Compound  Symmetry  Case  Method  Remark  Result
zinc-blende GeSi  F-43m  Na on Si's site  r2SCAN meta-GGA  -  nearest-neighbour Na–Ge distance, charge state 0 2.64 Å; off-center displacement of Na (charge state 0) 1.09 Å; nearest-neighbour Na–Ge distance, charge state -2 2.65 Å; off-center displacement of Na (charge state -2) 1.11 Å
SiO2 on a 4H-SiC(11-20) substrate  -  Si atom (bonded to 4 C at 1.83 to 1.88 Å; 2.6 Å from the defect's centre; 5.1 Å into the 4H-SiC from the interface) at interstitial C (charge +1; spin moment 1 μB; 7.3 Å into the 4H-SiC from the interface) in a stack  HSE06 ΔSCF  atoms' shifts narrowly missed their lab check; one small model of the interface; the mean of any spin-split line; the frozen core made Si's shifts 12% too large in test molecules  Si 2p XPS chemical shift from the mean binding energy in the defect-free 4H-SiC interior 0.48 eV
wurtzite AlN with Ca on 8.33% of the cation sites and Hf on 8.33% of the cation sites  -  (0001) film at +1% biaxial strain, one quasi-random Al40Ca4Hf4N48 cell  DFT-LDA  not checked against measurements  lattice parameter a 3.217 Å; c-axis lattice constant 4.954 Å
H2O adsorbed on non-crystalline SiO2 after drying, with strained, exposed Si atoms and 1.4 free OH per square nanometre  -  coverage 0.69 per nm², reacted: split into OH (on Si) and H (on O), 1 O-H bond opened  rev-vdW-DF2//r2SCAN+rVV10  the same calculation in r2SCAN+rVV10 missed its lab check; one small patch, and a learned potential made the glass; the surface is metastable, as it has a lower form; other products may be lower  ΔE_ads, reactive, from the gas phase (exothermic < 0) -1.75 eV
amorphous In-Ga-Zn oxide (In:Ga:Zn = 2:1:1)  -  O atom (bonded to 1 Ga and 2 Zn; 2.68 Å from the defect) at interstitial H (charge -1; as a hydroxyl; nearest metals In at 2.6 Å, In at 2.7 Å, Zn at 2.8 Å, Ga at 2.8 Å and Zn at 3.2 Å)  HSE06 on r2SCAN geometries  such values missed their lab check; a learned potential made the glass; it may ionize in a larger cell; metals trap two of the electrons, and in HSE06 such forms are almost never as stable as charge +1  ¹⁷O C_Q 5.81 MHz
reactant complex of the gas-phase oxidative addition MoCp(CO)(NO) + H2O → MoHCp(OH)(CO)(NO)  -  calculated as a singlet  ωB97X-D3(BJ)  -  net charge of the first reactant fragment from Hirshfeld population analysis -0.21 e
Zn2SiO4 (amorphous)  -  reaction Zn-O + H2O → Zn-OH + H-O of one molecule with one Zn-O bond, arithmetic mean across 3 typical bonds  PBE0-D3(BJ) on r2SCAN+rVV10 geometries  the same calculation in r2SCAN+rVV10 missed its lab check on reaction energies; a learned potential made the glass; the search is unsure in glasses with a metal; many such bonds gave no path; at some sites the attacked bond doesn't fully break; at some sites it includes a lasting rearrangement of the glass  energy change on reaction, starting from the free gas and the gas-free glass (negative when favoured) 0.38 eV
oxygen-vacancy–fluorine complex near the interface of an amorphous HfO2 film on amorphous In3GaZn2O8  -  z = 1.2 Å into amorphous In3GaZn2O8, with z = 0 at interface 1  r2SCAN meta-GGA  one site in one model; the defect moves or rebonds away from this site; a lower structure may be missing; not checked against measurements  passivation reaction energy at the midgap Fermi level of amorphous In3GaZn2O8, chemical potential set by F2 molecules (negative if exothermic) -3.37 eV; energy of reaction for passivation from HF with 1/2 H2 given off, Fermi energy at midgap of amorphous In3GaZn2O8 (negative = exothermic) -0.55 eV
gallium mononitride (GaN)  -  Ga-site vacancy adjacent to a Fe atom occupying a Ga lattice site, in the lowest-lying minimum on its diffusion path  DFT (PBEsol)  a rival form or path lies close; the supercell may bias an open shell's anisotropy; not checked against measurements  minimum eigenvalue of the elastic dipole tensor P(q = -3), electron chemical potential at the VBM (positive for a defect that expands the host) 2.9 eV; intermediate principal value of the elastic dipole tensor (positive = expansive) for charge state -3, Fermi level at the VBM 3.4 eV; maximum eigenvalue of the elastic dipole tensor Pij for q = -3 and EF = E_VBM (positive = expansive) 9.0 eV
gas-phase negative ion formation via e⁻ + ScHCl2 → ScHCl + Cl⁻  -  -  CCSD(T)//ωB97X-D3(BJ)  not checked against measurements  thermochemical threshold at 0 K 1.82 eV
gas-phase reaction [In(OH)]2 → 2 In(OH)  -  -  ωB97M(2)//PBE0-D3(BJ)  not checked against measurements  dissociation enthalpy (T = 298 K) 153.1 kJ mol⁻¹
thermal ALD of RuSi on Ru/Si-terminated CsCl-type RuSi(110) from Ru(acac)2(CO)2, then SiH3CH3  -  doses: 10 Pa for 2 s then 100 Pa for 10 s, with 5 s purges, acac: acetylacetonate  a mean-field microkinetic model on r2SCAN+rVV10//rev-vdW-DF2 (worse than guessing on published processes)  this model missed its lab check; the model has no sink for the precursor's carbon, so any that stays limits growth; saturation is unsure, as dense layers rebuild the surface; no growth of RuSi, with solid SiO2 favoured; that may be false, as this functional puts deposition too far uphill  net number of Ru atoms deposited per unit area per cycle at 300 °C 0.00 atoms/nm²; net number of Si atoms deposited per unit area per cycle at 300 °C 0.00 atoms/nm²
a-InGaZnO (In:Ga:Zn = 4:2:3)  -  Ga atom (bonded to 4 O and 1 H; to 4 O without the defect; 1.87 Å from the defect) at an O vacancy holding two H (charge 0; as two H on metals; the missing O was bonded to 3 In and 1 Zn; nearest metals Zn at 2.1 Å, In at 2.2 Å, In at 2.3 Å, In at 2.5 Å and Zn at 3.1 Å)  LAK on r2SCAN geometries  such values missed their lab check; a learned potential made the glass  ⁷¹Ga quadrupole coupling C_Q (eQV_zz/h) -7.2 MHz
monoclinic HfO2  P21/c  interstitial Ru, net spin 1 μB at charge +3 and 2 μB at charge +2  DD-r2SCAN  a lower electronic state was found; the spin is unsure; from an extrapolated curve; such barriers missed their lab check, and real ones can be far lower  electron capture barrier Eb (classical, CCD, initial charge state q = +3) 0.74 eV
wurtzite AlN alloyed with Zn and Zr at 16.7% and 16.7% of the cation sites, respectively  -  fully relaxed, single Al32Zn8Zr8N48 SQS  HSE06 hybrid DFT  -  static dielectric constant in the c-plane, strain-clamped 9.87; low-frequency dielectric constant for E ∥ c, clamped cell 13.75
gas-phase reaction MoF5(OtBu) → MoF5 + OtBu  -  -  a collision-limit estimate on CCSD(T)//PBE0-D3(BJ)  not checked against measurements  log10 of an upper bound on the high-pressure rate constant in s⁻¹ at 200 °C -12.8; log10 of an upper bound on the high-pressure rate constant in s⁻¹ at 300 °C -7.2; log10 of an upper bound on the high-pressure rate constant in s⁻¹ at 400 °C -3.3